- V2CrAg2Te6 (C2/m): r2SCAN+rVV10 chromium site moment 3.20 μB, vanadium site moment 2.01 μB
- Ga2CuRh4Co (P4/mmm): DFT (r2SCAN) cobalt site moment 2.32 μB, rhodium site moment 0.37 μB, copper site moment 0.04 μB
- UTl3F7 (Cm): r2SCAN+U uranium site moment 1.66 μB
- Co3Fe (P6_3/mmc): DFT (r2SCAN) iron site moment 2.94 μB, cobalt site moment 1.92 μB
- Zn2ZrSc (P4/mmm): DFT (r2SCAN) scandium site moment 0.05 μB, zirconium site moment 0.23 μB
- NpInLiCl6 (P-31c): r2SCAN+rVV10 neptunium site moment 2.88 μB
- AcRb2F6 (Immm): DFT (r2SCAN) actinium site moment 0.06 μB
- TlCrAsO6 (C2): DFT (r2SCAN) chromium site moment 1.64 μB
- Zn2Rh4VHf (P4/mmm): DFT (r2SCAN) vanadium site moment 0.59 μB, rhodium site moment 0.08 μB
- MgCu2K3F9 (P4/mmm): DFT (r2SCAN) copper site moment 0.77 μB
- Ag3PuBr2F6 (C2/m): r2SCAN+U plutonium site moment 2.80 μB
- Cu2Ag4F9 (C2/c): r2SCAN+U copper site moment 0.78 μB
- FeAg2F6 (P4_2/mnm): r2SCAN+U silver site moment -0.29 μB, iron site moment 4.00 μB
- Pa4CdO10 (I4/m): DFT (r2SCAN) protactinium site moment 0.40 μB
- NiLa2TlO6 (P2_1/c): r2SCAN+U nickel site moment 1.07 μB
- ZnRu2Ge (P4/mmm): DFT (r2SCAN) ruthenium site moment 0.31 μB
- CoNi5Se8 (F-43m): DFT (r2SCAN) cobalt site moment 1.84 μB
- Ir2TiY (Fm-3m): DFT (r2SCAN) titanium site moment 0.10 μB, iridium site moment 0.28 μB
- Pd2Ni13 (P-1): DFT (r2SCAN) palladium site moment 0.21 μB
- PaU2PuAs4 (P2/m): DFT (r2SCAN) protactinium site moment 0.82 μB, plutonium site moment 4.92 μB
- Ca2MnRhO6 (P21/m): r2SCAN+U manganese site moment 2.76 μB, rhodium site moment -0.50 μB
- KTl2PuCl6 (P21/c): r2SCAN+U plutonium site moment 4.72 μB
- Zr2CoRu5B2 (P4/mbm): DFT (r2SCAN) zirconium site moment -0.05 μB, cobalt site moment 2.25 μB
- Sr3Ni2CmO8 (Amm2): r2SCAN+U site-projected magnetic moment of curium 6.41 μB